DFT results

| Compound | Space group | Theory | Lowest q = 0 optical phonon frequency ν_opt (minus sign if imaginary) [cm^-1] |
|---|---|---|---|
| NbTa4VC6 | P3m1, trigonal | DFT (PBEsol) | 80.71 |
| SnRu3CaGe | P-6m2, hexagonal | PET-OMat-S (machine-learned potential) | -96.68 |